Calculated properties

germanium monosulfide, two-dimensional crystal, both in-plane lattice constants changed by -3% by MACE-MPA-0 (machine-learned potential) -> lowest zone-center optical phonon frequency (negative if imaginary) 82.48 cm-1
rhombohedral BiSbSeTe2 (space group R3m) by PBE+D3(BJ) -> lowest zone-center optical phonon frequency (negative if imaginary) 44.71 cm-1
Al4As3P (space group P-43m) by PET-OMat-S+D3(BJ) (machine-learned potential) -> lowest zone-center optical phonon frequency (negative if imaginary) 90.76 cm-1
trigonal ZnHg2S2Se (space group P3m1), ε_[1-100] = -3%, uniaxial by PET-OMat-S (machine-learned potential) -> lowest zone-center optical phonon frequency (negative if imaginary) 24.38 cm-1